Simulation summary

When the tetragonal (P42/nmc) phase of Hf0.75Zr0.25O2 doped with Ca on 3.12% of cation sites, with 1.56% of the O sites vacant for charge compensation (fully relaxed, single Hf23Zr8CaO63 SQS) is calculated with hybrid DFT (HSE06) (remark: the same calculation in r2SCAN+rVV10 missed its lab check; linear only in small fields; functionals disagree widely), the mean static dielectric constant at fixed strain is 65.6, the lowest eigenvalue of the clamped static dielectric tensor is 19.7, the middle eigenvalue of the static dielectric tensor at fixed strain is 80.2 and the ε_max^S (static, largest principal value) is 96.8.

We ran r²SCAN+rVV10 on an unsupported (111) nanosheet comprising 5 cationic layers of orthorhombic Pca21-HfO2 (polar direction c, N-for-O substitution on the positive side and F-for-O on the negative side, each at 1 per 45 Å²) (remark: not checked against measurements) and found that its bulk-referenced out-of-plane strain between cation planes 1 and 2 (labeled from the face with positive bound polarization charge) is -1.1 % and its bulk-referenced out-of-plane strain between cation planes 2 and 3 (labeled from the face with positive bound polarization charge) is 0.1 %.